Simulation summary

crystal & symmetry & case & functional & remark & result \\
\hline
dinickel silicide & Pnma & V_Ni–F complex, the lowest of the inequivalent Ni sites, F next to 1 Si, including the vacancy's formation, F taken from HF with release of H2, removed Ni referred to the pure element & RPBE on rescaled r2SCAN geometries & not checked against measurements & heat of solution without zero-point correction 3.23 eV; ZPE-corrected solution energy (ZPE from r2SCAN) 3.17 eV \\
an extra Sn atom in amorphous Si3N4 & - & charge 0, mean over cells' lowest sites & HSE06 on r2SCAN geometries & not checked against measurements; a learned potential made the glass; the guest binds to a flaw of the glass in some cells & solution energy relative to a free tin atom -1.07 eV \\
non-crystalline SiO$_{2}$ & - & one NO molecule, lowest-energy interstitial site of one cell, centre 3.19 Å from the nearest pristine host atom, shortest contact with the host N···O 2.97 Å & r2SCAN+rVV10 & not checked against measurements; a learned potential made the glass; the search can miss sites where the gas takes an electron or reacts & E$_{sol}$ (vs. free gas, < 0 if bound) -0.34 eV; E$_{sol}$(with ZPE) − E$_{sol}$(without ZPE) 0.02 eV \\
threefold-coordinated (sp²) amorphous BN & - & one Kr atom, lowest-energy interstitial site of one cell, centre 2.76 Å from the nearest pristine host atom, shortest contact with the host Kr···N 3.01 Å & PBE0-D3(BJ) on r2SCAN+rVV10 geometries & not checked against measurements; the glass is a bond-switching model & E$_{sol}$ (vs. free gas, < 0 if bound) 0.31 eV \\
columbium & Im$\bar{3}$m & bound vacancy–carbon pair, C coordinated by 6 Nb, vacancy formation energy included, C from CH$_{4}$ releasing H$_{2}$ & PBEsol on rescaled r2SCAN geometries & not checked against measurements & heat of solution without zero-point correction 2.96 eV; ZPE-corrected solution energy (ZPE from r2SCAN) 2.42 eV \\
tungsten silicide & I4/mmm & Pt$_{\mathrm{Si}}$, chemical-potential range limited by precipitation of the pure elements or by vacancies forming spontaneously, without other compounds as competing phases & RPBE on r2SCAN geometries & not checked against measurements; may not be converged with the cell's size & dissolution energy of Pt from bulk Pt (W-rich) 1.22 eV; dissolution energy of Pt from bulk Pt (Si-rich) 1.68 eV \\
Ta4N3 & I4/mmm & Mo on Ta's site, an ordered alloy, the lowest of the inequivalent sites & optB86b-vdW on r2SCAN geometries & not checked against measurements & Mo impurity formation energy, referenced to bulk Mo and bulk Ta 0.99 eV \\
MoSi2 & I4/mmm & Na on Si's site, rich limits set by the pure elements or spontaneous vacancies, ignoring other compounds & PBEsol on r2SCAN geometries & not checked against measurements; may not be converged with the cell's size & dissolution energy of Na from bulk Na (Mo-rich) 2.72 eV; dissolution energy of Na from bulk Na (Si-rich) 3.63 eV \\
interstitial In in amorphous Al$_{3}$O$_{3}$N & - & charge +2, Fermi level at the gap centre, ⟨lowest-energy site⟩ averaged over the simulation cells & DD-PBE0 on r2SCAN geometries & not checked against measurements; a learned potential made the glass & solution energy relative to a free indium atom -0.33 eV \\
CH$_{2}$-bridged OSG (SiCOH) with CH$_{2}$ at 25% of the bridging sites (modeled as Si$_{32}$C$_{16}$O$_{48}$H$_{32}$) & - & one H2 molecule, deepest energy well in a single cell, centered 2.91 Å from the closest atom of the undisturbed matrix, with a closest H–H contact of 2.79 Å & PBE0-D3(BJ) on r2SCAN+rVV10 geometries & not checked against measurements; the glass is a bond-switching model & E$_{sol}$ (vs. free gas, < 0 if bound) -0.16 eV \\
tantalum heminitride & P$\bar{3}$1m & Ru$_{\mathrm{Ta}}$, chemical-potential range limited by precipitation of the pure elements or by vacancies forming spontaneously, without other compounds as competing phases & DFT-r2SCAN & not checked against measurements & dissolution energy of Ru from bulk Ru (Ta-rich) 2.25 eV; dissolution energy of Ru from bulk Ru (N-rich) 0.70 eV \\
CuAl2 & I4/mcm & Pd on Al's site & RPBE on r2SCAN geometries & not checked against measurements & Pd impurity formation energy, referenced to bulk Pd and bulk Al -0.53 eV \\